We ran transition-state theory on optB88-vdW//r²SCAN+rVV10 on the reaction Ru(tmm)(CO)3 → Ru(tmm)(CO)2* + CO (Ru(tmm)(CO)3 = tricarbonyl(trimethylenemethane)ruthenium) at a full inhibitor layer of butanethiol (bound by BuSH → C4H9S* + H*; 0.8 per nm²) on bare amorphous HfO2 (1.19 nm² cell, gas at 10 Pa) (remark: not checked against measurements; from a constrained structure, not a true saddle; one patch of a glass that a learned potential made; with estimated vibrations) and found that its log10 of the net rate per site in s⁻¹, ignoring competing reactions (150 °C) is -12.5, its log10 of the net rate per site in s⁻¹, ignoring competing reactions (250 °C) is -9.3 and its log10 of the net rate per site in s⁻¹, ignoring competing reactions (350 °C) is -7.9.